Calculated properties

Crystal, Case, Method, Remark, Result
the gas-phase dissociative ionization e⁻ + CClI → CI + Cl⁺ + 2 e⁻, -, ωB97M-V//ωB97X-D3(BJ), -, reaction threshold energy from thermochemistry at 0 K 16.45 eV
fcc Rh(111) / 4 atomic planes of fcc Ir(111) / fcc Rh(111) junction, "ordered from bottom to top, strained by ≤ 0.8%, parallel close-packed rows, top and bottom leads aligned", r2SCAN meta-GGA, this method missed its lab check; an idealized interface; it has moments that may be an artifact; a lower structure may exist, adhesion energy between the iridium layer and the upper rhodium 4.80 J m⁻²
non-crystalline InGaZnO4, "O atom (bonded to 2 In, 1 Ga and 1 Zn; 3.78 Å from the defect) at interstitial H (charge +1; as a hydroxyl; nearest metals Zn at 2.2 Å, Ga at 2.4 Å, In at 2.7 Å, Ga at 2.8 Å and In at 2.9 Å)", r2SCAN meta-GGA, "not checked against measurements; a learned potential made the glass; without the cell's charged background, about 0.2 eV higher per unit of positive charge; with the core hole its sign may differ", "initial-state contribution to the O 1s binding energy shift from the average over O atoms in the defect-free film 0.15 eV; O 1s binding energy shift in the initial-state approximation, relative to the same atom without the defect 0.08 eV"
a-InGaO (In:Ga = 1:1), "O atom (neighbours In at 2.11 Å (which has 5 O), In at 2.14 Å (6 O), In at 2.19 Å (5 O), In at 2.55 Å (5 O); 3.18 Å from the defect) at an O vacancy holding one H (charge +1; as H on metal; the missing O was bonded to 3 In; nearest metals In at 2.0 Å, In at 2.2 Å, In at 2.5 Å, Ga at 3.4 Å and In at 3.4 Å)", r2SCAN meta-GGA, "not checked against measurements; a learned potential made the glass; without the cell's charged background, about 0.2 eV higher per unit of positive charge; with the core hole its sign may differ", "initial-state contribution to the O 1s binding energy shift from the average over O atoms in the defect-free film 0.36 eV; O 1s binding energy shift in the initial-state approximation, relative to the same atom without the defect 0.50 eV"
gas-phase dissociation iPr-amd → CH3CHNC(CH3)NCH(CH3)2 + CH3, "parent molecule: the neutral radical of the N,N'-diisopropylacetamidinato ligand", ωB97M-V//ωB97X-D3(BJ), not checked against measurements, BDE(0 K) 1.07 eV
c-In2O3, "Zr_{In}-V_{In} pair, at the lowest point of the migration energy curve", r2SCAN meta-GGA, a rival form or path lies close; not checked against measurements, "relaxation volume (charge state -2, electron reservoir at the VBM) 4.7 Å^3; V_rel (q = -2, E_F = CBM) -6.1 Å^3"
a single Rh adatom on monolayer WS2, unreacted with the surface, DFT (PBEsol), the same calculation in r2SCAN+rVV10 missed its lab check, "atomic binding energy to the surface, referenced to the atom in vacuum (positive if bound) 3.57 eV"
HBr on unpassivated GaN(10-10), "molecular adsorption, coverage 1.01 nm⁻²", rev-vdW-DF2//r²SCAN+rVV10, "not checked against measurements; at best metastable, as a reacted form is lower in r2SCAN+rVV10", "energy of adsorption, negative when adsorption is favorable -0.56 eV"